Computed values

According to r2SCAN, pyrite copper ditelluride has a temperature coefficient of resistivity at room temperature of 0.34 % per K, a 77 K resistivity of 16 μΩ·cm, a ρ_wire (8 nm, 300 K, best of three axes) of 94 μΩ·cm, a current-weighted MFP at room temperature of 3.3 nm, a transport relaxation time τtr (Drude model, 300 K) of 6.2 fs and an electronic part of the thermal conductivity at room temperature derived from the electrical resistivity via the W–F law of 10 W/(m·K).
According to r2SCAN+U and HSE06, Ca₂ZnFeSi₄O₁₂ in C2 has a frequency of the strongest IR mode of 863 cm⁻¹, an integrated molar absorption coefficient of the strongest IR band of 2146 km/mol, an IR intensity summed over all modes of 14202 km/mol and a highest polar longitudinal optical phonon frequency of 1130 cm⁻¹.
According to HSE06 + SOC, electrons in the conduction band of TiNbSbO₆ in P1̄ has a S at carrier concentration 1e+18 cm⁻³ and T = 900 K of -840 uV/K, a S at carrier concentration 1e+19 cm⁻³ and T = 900 K of -641 uV/K, a S at carrier concentration 1e+20 cm⁻³ and T = 900 K of -443 uV/K and a S at carrier concentration 1e+21 cm⁻³ and T = 900 K of -243 uV/K.
At the r2SCAN + SOC level, electrons in the conduction band of scheelite lutetium orthoniobate shows a largest ratio of power factor to scattering time at room temperature of 24 ×10¹⁰ W/(m K² s), a largest ratio of power factor to scattering time at 600 K of 36 ×10¹⁰ W/(m K² s) and a largest ratio of power factor to scattering time at 900 K of 36 ×10¹⁰ W/(m K² s).
At the r2SCAN level, BaPd(SeO3)2 in C2/c shows a mean Ba on-site force constant of 82 N/m, a mean Pd on-site force constant of 348 N/m, a mean Se on-site force constant of 524 N/m and a mean O on-site force constant of 227 N/m.
According to r2SCAN + SOC, holes in the valence band of elpasolite Cs₂NaYBr₆ has a largest ratio of power factor to scattering time at room temperature of 18 ×10¹⁰ W/(m K² s), a largest ratio of power factor to scattering time at 600 K of 32 ×10¹⁰ W/(m K² s) and a largest ratio of power factor to scattering time at 900 K of 37 ×10¹⁰ W/(m K² s).
According to r2SCAN, aluminogermanate sodalite Li₄Al₃Ge₃O₁₂I has a Raman shift Δν̃ of the most intense peak of 521 cm⁻¹, an area % of the strongest Raman peak of 53, a Raman efficiency (strongest line) of 81 ×10⁻⁹ per cm per sr, a Raman efficiency summed over all modes of 150 ×10⁻⁹ per cm per sr and an average ion-clamped dielectric constant of 2.66.
According to r2SCAN, low-temperature phase MnBi in P63/mmc has a pressure coefficient of the highest-frequency mode of 7.2 cm-1/GPa, a Grüneisen parameter of the highest-frequency mode of 1.68, a minimum phonon Gruneisen parameter with a low-frequency cutoff of 50 cm-1 of 1.6 and a K of 48 GPa.
At the r2SCAN+rVV10 level, manganese bismuth selenide in C2/m shows a mean Bi on-site force constant of 91 N/m, a mean Mn on-site force constant of 60 N/m and a mean Se on-site force constant of 82 N/m.
At the r2SCAN level, SrZrSi₃O₉ in P6̄c2 shows a high-frequency relative permittivity of 2.83, an ionic dielectric constant of 5.73, a refractive index n of 1.68, a refractive index anisotropy (Δn) of 0.022, a reflectivity below the band gap of 0.065 and an αel of 17.3 Å³ per formula unit.
At the r2SCAN level, C54 titanium digermanide in Fddd (at a temperature of 600 K) shows a median free path of the heat carriers of 17 nm, a median group speed of heat-conducting phonon modes of 3.1 km/s and a κ-weighted median phonon relaxation time of 5.4 ps.
According to r2SCAN, RbVO₂(SO₄) in P2₁2₁2₁ has a max. EO coefficient rij of 0.52 pm/V, a (n³r)_max of 2.95 pm/V and a maximum electro-optic figure of merit n³r/ε (ε along the field) of 0.43 pm/V.
According to r2SCAN+rVV10, Sr₃Al₂P₄ in Pnnm (at a temperature of 300 K) has a grain-interior phonon thermal conductivity parallel to a at 100 nm grain size of 1.9 W/(m·K), a lattice thermal conductivity along the b axis within a single 100 nm grain of 1.9 W/(m·K) and a lattice contribution to the thermal conductivity along c within one grain of size 100 nm of 4.6 W/(m·K).
According to r2SCAN, Cu8GeS6 in Pmn21 has a highest polar longitudinal optical phonon frequency of 460 cm⁻¹.
According to r2SCAN, HoAgPb in P63mc has a median phonon energy weighted by contribution to the resistivity at 77 K of 7.8 meV.
According to r2SCAN, CuVO₃ in Im3̄ (remark: has imaginary modes; may be too low, without LO-TO splitting) has a maximum phonon wavenumber of 655 cm⁻¹.